DFT results

a single Mo adatom on Cu(100) under 1.5% of biaxial tension by transition-state theory on RPBE with r²SCAN+rVV10's prefactor (remark: not checked against measurements; the prefactor is assumed, and may be tenfold off) => rate per path of exchange with a surface atom (25 °C) 1000 s⁻¹, rate per path of exchange with a surface atom (100 °C) 80000 s⁻¹, rate per path of exchange with a surface atom (250 °C) 1.1e+07 s⁻¹, rate per path of exchange with a surface atom (400 °C) 1.8e+08 s⁻¹